Simulation summary

| Crystal | Symmetry | System | Theory | Remark | C<sub>Q</sub>(⁴⁵Sc) [MHz] |
|---|---|---|---|---|---|
| 4H-SiC | P63mc | Sc on Si's site, 4H polytype, charge 0, spin 1/2, on the quasi-cubic site of Si, about Cs symmetry, nucleus: Sc with 4 C at 2.10 to 2.16 Å, part of the defect, 2.16 Å from the atom with the most spin | r2SCAN on HSE06 geometries | not checked against measurements | -12.7 |